Simulation summary

Within r2SCAN+rVV10, a short-circuited TiN(111)/Hf0.5Zr0.5O2(001)/TiN(111) capacitor with a polar Pca2_1 film and N-terminated electrodes (8 cation planes thick, ordered alloy, rock-salt TiN strained to fit the film, abrupt single-domain model, polarization counted from cubic fluorite, with 1/2 O added and 1/2 H added for each outermost cation at its top interface, polarized away from the top interface) (remark: not checked against measurements; an electrode reconstructed; an electrode reconstructed in the reference capacitor; includes any change in the interface's reconstruction) is found to have an interface hydroxylation energy per OH relative to the stoichiometric interface, from O2 and H2 at 0 K, uncorrected of -4.04 eV per OH added.